Q: What does DFT (PBEsol) give for Ca2TiCoO6 in P4/mmm?
A: The theoretical density is 4.436 g/cc, the nearest-neighbor distance averaged over all atoms is 2.012 Å, the cell length a is 5.285 Å, the lattice constant c is 3.792 Å and the average Co-site bond length (6 nearest neighbors) is 1.851 Å.